Computed values

1. (101) surface of α-cristobalite SiO2 with 4.9 Q³ silanols per nm², reaction O-Ti(OEt)3* + H → O-Ti(OEt)2* + EtOH (ligand's removal by a hydrogen atom; following O-H* + Ti(OEt)4 → O-Ti(OEt)3* + EtOH; the grafted Ti is bonded to one O of the surface), simulation cell of area 1.63 nm²: transition-state theory on rev-vdW-DF2//r2SCAN+rVV10 (remark: not checked against measurements) base-10 logarithm of the forward reaction rate (s⁻¹ per vacant site) for the gaseous reactant at 1 Torr and 100 °C 3.7, base-10 logarithm of the forward reaction rate (s⁻¹ per vacant site) for the gaseous reactant at 1 Torr and 200 °C 3.9, base-10 logarithm of the forward reaction rate (s⁻¹ per vacant site) for the gaseous reactant at 1 Torr and 300 °C 4.0, base-10 logarithm of the forward reaction rate (s⁻¹ per vacant site) for the gaseous reactant at 1 Torr and 400 °C 4.1
2. Ge(111):H (1 H per top Ge), etch step (*Ge)3GeH + NF2(g) → (*Ge)3Ge• + NHF2(g) (NF2• taking H), in-plane cell area of 1.25 nm²: transition-state theory on rev-vdW-DF2//r2SCAN+rVV10 (remark: r2SCAN+rVV10 missed its lab check on barriers; semilocal DFT tends to lower or remove radicals' barriers) base-10 logarithm of the reaction rate in s⁻¹ per unoccupied site, starting from the gaseous reactant at 1 Torr and 25 °C 2.5, base-10 logarithm of the reaction rate in s⁻¹ per unoccupied site, starting from the gaseous reactant at 1 Torr and 250 °C 2.6, base-10 logarithm of the reaction rate in s⁻¹ per unoccupied site, starting from the gaseous reactant at 1 Torr and 600 °C 2.8, log10 of the rate constant in s⁻¹ for reaction from the adsorbed state at 25 °C 10.9
3. clean (110) surface of GaAs strained in-plane by +3.0%, reaction AsH3(g) → AsH2* + H* (dissociative adsorption; AsH2 goes to the Ga atom and H to the As atom) at two bonded surface atoms (bare Ga and bare As), surface supercell of 1.44 nm²: transition-state theory on rev-vdW-DF2//r2SCAN+rVV10 (remark: r2SCAN+rVV10 missed its lab check on barriers) log₁₀ of the rate of crossing the barrier from the gas, per free site, in s⁻¹, at p = 1 Torr and T = 400 °C -1.9, log₁₀ of the rate of crossing the barrier from the gas, per free site, in s⁻¹, at p = 1 Torr and T = 550 °C -1.1, log₁₀ of the rate of crossing the barrier from the gas, per free site, in s⁻¹, at p = 1 Torr and T = 700 °C -0.4, log10 of the rate constant in s⁻¹ from the adsorbed state at 400 °C 4.8, log10 of the rate constant in s⁻¹ from the adsorbed state at 550 °C 6.2, log10 of the rate constant in s⁻¹ from the adsorbed state at 700 °C 7.1
4. β-Si3N4(0001) functionalized with 6.0 NH2 and 6.0 NH per square nanometer, reaction N-H* + TiBr4 → N-TiBr3* + HBr (first ligand exchange), simulation cell of area 1.50 nm²: transition-state theory on HSE06-D3(BJ)//r2SCAN+rVV10 (remark: r2SCAN+rVV10 missed its lab check on barriers; a lower path may exist) base-10 logarithm of the forward reaction rate (s⁻¹ per vacant site) for the gaseous reactant at 1 Torr and 200 °C 3.2, base-10 logarithm of the forward reaction rate (s⁻¹ per vacant site) for the gaseous reactant at 1 Torr and 300 °C 2.6, base-10 logarithm of the forward reaction rate (s⁻¹ per vacant site) for the gaseous reactant at 1 Torr and 400 °C 2.2, log k (k in s⁻¹) for crossing the barrier from an intermediate, 100 °C -0.1, log k (k in s⁻¹) for crossing the barrier from an intermediate, 200 °C 2.6, log k (k in s⁻¹) for crossing the barrier from an intermediate, 300 °C 4.4